Computed values

Q: What does r2SCAN+rVV10//rev-vdW-DF2 give for CH3 loss from Si(CH3)2(OC(CF3)(CHC(CF3)(O)))* to give Si(CH3)(OC(CF3)(CHC(CF3)(O)))* and CH3* on Cu(111) (remark: not checked against measurements)?
A: The reaction energy (each species adsorbed separately) is 0.65 eV.

Task: estimate the optB88-vdW//rev-vdW-DF2 result for the CH2CC* → CHCC* + H* step on Al-terminated D0₂₃-ZrAl3(110) (remark: not checked against measurements).
Answer: reaction energy (each species adsorbed separately) 0.01 eV

Q: What does r2SCAN+rVV10//rev-vdW-DF2 give for *H2O → *OH + *H on C2H5*-precovered Ru(0001), 5.9 C2H5* nm⁻² (lateral cell area: 1.02 nm²) (remark: not checked against measurements)?
A: The reaction energy (each species adsorbed separately) is -0.58 eV.

Q: What does RPBE//r2SCAN+rVV10 give for the reaction ZnEt2 → ZnEt* + Et* (dissociative adsorption) on uncovered Ni(111) surface (lateral cell area of 0.83 nm²) (remark: not checked against measurements)?
A: The reaction energy (from the separated reactants to the product) is -0.51 eV and the reaction energy (from the separated reactants to the product, at the best site found) is -0.63 eV.

Task: estimate the rev-vdW-DF2 on r2SCAN+rVV10 geometries result for the reaction Si-O + HCl → Si-Cl + H-O of one molecule with one Si-O bond in amorphous MgSiO3 network (scission of one typical 1.6 Å bond, first shell of attacked Si: 4 O, of departing O: 1 Si + 2 Mg, O-centered angles involving this bond 103° and 137°) (remark: the same calculation in r2SCAN+rVV10 missed its lab check on reaction energies; a learned potential made the glass; other bonds change too; the search is unsure in glasses with a metal; the molecule splits at another bond first; counted from a lower form of the glass).
Answer: reaction energy (from the free gas and the empty glass, negative if favourable) 0.44 eV

Task: estimate the rev-vdW-DF2 result for the reaction Hf(CH3O)(MeCp)2(CH3)(NH2)* → Hf(CH3O)(MeCp)2(NH2)* + CH3* on Hf/N-terminated HfN(100) (remark: this method puts whole depositions too far uphill).
Answer: reaction energy (each species adsorbed separately) -1.14 eV

Q: What does rev-vdW-DF2//r2SCAN+rVV10 give for the reaction SiHCl2* → SiCl2* + H* (decomposition of an adsorbed fragment; the group's H moves to a surface Si atom that is three or more bonds from its site, and its Si atom bonds to a surface Si atom that is two bonds from its site) at the two atoms of one dimer (Si-SiHCl2 and Si-H) on otherwise clean Si(001)-2×1 (2.36 nm² cell) (remark: not checked against measurements; the reference surface relaxed to a lower form)?
A: The reaction energy is -0.77 eV.

Q: What does optB88-vdW//rev-vdW-DF2 give for the reaction Ir(MeCp)(cod)* → Ir(cyclo[CH2CH2CHCHCH2CHCHCH])(MeCp)* + H* on Ir(100) (cod: 1,5-cyclooctadiene) (remark: this method puts whole depositions too far uphill; an adsorbate's ring lies on the surface, and has nearly left its metal; close to its periodic image, so may depend on the cell's size)?
A: The reaction energy (each species adsorbed separately) is -3.14 eV.

Q: What does optB88-vdW//rev-vdW-DF2 give for the dissociation of adsorbed SiCH2CHCH2 into adsorbed CH2CHCH2 and Si on Co/Si-terminated CoSi2(110) (remark: not checked against measurements)?
A: The reaction energy (each species adsorbed separately) is 0.10 eV.

Task: estimate the optB88-vdW//rev-vdW-DF2 result for SiH2I2(ads) → SiHI2(ads) + H(ads) on Ti5Si3(0001) with mixed Si/Ti termination (remark: not checked against measurements; the program warned about an electronic state; an adsorbate has partly split).
Answer: reaction energy (each species adsorbed separately) -1.23 eV

Q: What does rev-vdW-DF2 give for CH3NCCH2* → CH2CNCH2* + H* on η2-CuAl(001) (Al/Cu-terminated, axis convention b < c < a) (remark: not checked against measurements)?
A: The reaction energy (each species adsorbed separately) is 0.58 eV.

Q: What does rev-vdW-DF2//r2SCAN+rVV10 give for the reaction BH2* → BH* + H* (decomposition of an adsorbed fragment; the group's H moves to a surface C atom that is two bonds from its site) at two neighbouring top atoms (C-BH2 and bare C) on otherwise H-covered diamond(111) (0.88 nm² cell) (remark: not checked against measurements)?
A: The reaction energy is 0.11 eV.

Q: What does r2SCAN+rVV10 give for the reaction Ge-Se + HF → Ge-F + H-Se of one molecule with one Ge-Se bond in amorphous GeSe network (for a single 2.37 Å bond selected for its low transition-state energy, attacked Ge coordinated by 2 Se and 2 Ge, leaving Se by 2 Ge, Ge–Se–Ge angle 113°) (remark: this method missed its lab check on reaction energies; a learned potential made the glass; the attacked bond doesn't fully break)?
A: The reaction energy (from the free gas and the empty glass, negative if favourable) is 0.11 eV.

Task: estimate the r2SCAN+rVV10//rev-vdW-DF2 result for breakdown of OC(O)CHCO already adsorbed on rhodium (100) into CHC(O)O* and CO* (remark: not checked against measurements).
Answer: reaction energy (each species adsorbed separately) -0.20 eV

Q: What does r2SCAN+rVV10//rev-vdW-DF2 give for CH3CH(CH3)CH(CH3)CH3(ads) → CH3CH(CH3)C(CH3)CH3(ads) + H(ads) on RuAl(110) with mixed Al/Ru termination (remark: not checked against measurements; the slab's lower magnetic state isn't used)?
A: The reaction energy (each species adsorbed separately) is 0.04 eV.

Task: estimate the rev-vdW-DF2 result for the reaction AlH(CH3)Cl* → Al(CH3)Cl* + H* on Al-terminated Ni2Al3(10-11) (remark: this method puts whole depositions too far uphill).
Answer: reaction energy (each species adsorbed separately) 0.25 eV

Task: estimate the r2SCAN+rVV10 result for the reaction Si-C + HCl → Si-Cl + H-C of one molecule with one Si-C bond in hydrogenated amorphous silicon carbide (SiC:H) with 42% H (modelled as Si40C44H60) (at one 1.9 Å bond picked for a low transition state, with the attacked Si bonded to 4 C, and the leaving C to 4 Si at angles of 84°, 104° and 136° to the bond) (remark: this method missed its lab check on reaction energies; the glass is a bond-switching model).
Answer: reaction energy (from the free gas and the empty glass, negative if favourable) -0.02 eV

Task: estimate the rev-vdW-DF2 on r2SCAN+rVV10 geometries result for the reaction La-O + H2 → La-H + H-O of one molecule with one La-O bond in amorphous La2O3 network (one representative bond of length 2.86 Å between the attacked La (bound to 8 O) and the departing O (bound to 4 La, at 92°, 93° and 159° to the bond)) (remark: the same calculation in r2SCAN+rVV10 missed its lab check on reaction energies; a learned potential made the glass; other bonds change too; the search is unsure in glasses with a metal; the molecule falls apart with no barrier).
Answer: reaction energy (from the free gas and the empty glass, negative if favourable) 0.56 eV

Q: What does HSE06-D3(BJ)//r2SCAN+rVV10 give for the etch step ClF3(g) → ClF (near the surface, with no covalent bond to it) + 2 F (each on 2 Zr), with the surface's O-Zr and O-O formed (ClF3 breaking its Cl-F bond) on bare monoclinic ZrO2(001) (1.07 nm² cell) (remark: not checked against measurements; other bonds change too; the surface is metastable, as it has a lower form)?
A: The reaction energy (from the separated reactants to the product) is -4.39 eV.

Task: estimate the rev-vdW-DF2 on r2SCAN+rVV10 geometries result for the reaction Zn-O + HCl → Zn-Cl + H-O of one molecule with one Zn-O bond in amorphous Zn2SiO4 (mean over 3 typical bonds) (remark: the same calculation in r2SCAN+rVV10 missed its lab check on reaction energies; a learned potential made the glass; the search is unsure in glasses with a metal; many such bonds gave no path; at some sites the attacked bond doesn't fully break; at some sites it includes a lasting rearrangement of the glass).
Answer: reaction energy (from the free gas and the empty glass, negative if favourable) 0.60 eV

Task: estimate the r2SCAN+rVV10 result for the reaction Si-O + H2 → Si-H + H-O of one molecule with one Si-O bond in amorphous Hf2Si2O5N2 network (one 1.61 Å Si–O bond chosen for a low transition state, attacked Si bonded to 3 O and 1 N, leaving O bonded to 1 Si and 1 Hf at 97° to the bond) (remark: this method missed its lab check on reaction energies; a learned potential made the glass; other bonds change too; the search is unsure in glasses with a metal; the attacked bond doesn't fully break).
Answer: reaction energy (from the free gas and the empty glass, negative if favourable) 0.98 eV

Q: What does r2SCAN+rVV10//rev-vdW-DF2 give for the reaction SiHCl3* → SiHCl2* + Cl* on Ru/Si-terminated CsCl-type RuSi(110) precovered with 7.2 Cl per nm² (0.97 nm² cell) (remark: not checked against measurements; the layer rearranges into a higher form than its reference, and a lower one may exist; an adsorbed state may be short-lived)?
A: The reaction energy (each species adsorbed separately) is 0.34 eV.

Task: estimate the r2SCAN+rVV10 result for the reaction Bi (adatom) + Si (top layer) → Bi (top layer) + Si (adatom) (an adatom's exchange into the top layer) on 2×1-reconstructed clean Si(001) surface at −1.5% biaxial in-plane strain (lateral cell area of 2.29 nm²) (remark: not checked against measurements).
Answer: reaction energy -0.13 eV

Task: estimate the r2SCAN+rVV10 result for the etch step (*Ge)(*GeF)(*Si)SiF + F(g) → (*GeF)(*Si)SiF2 + *Ge• (F• breaking the Si-Ge back bond, from the Si side) on (100)-(2×1) Si0.5Ge0.5 with one F on each dimer atom (site with one Si atom initially bonded to one F (1.59 Å), one Si (2.36 Å) and two Ge (2.39, 2.47 Å), 1.22 nm² surface cell) (remark: not checked against measurements; its electronic state is in doubt; one random arrangement of the alloy).
Answer: reaction energy (from the separated reactants to the product) -3.85 eV